HSE06 on r2SCAN+rVV10 geometries run on CuInP₂S₆ (monolayer, structure type CuInP₂S₆), unpolarized state clamped to the polar lattice, +2% equibiaxial strain (remark: not checked against measurements) finished: energy measured from the polar state = 295.22 meV per 10-atom cell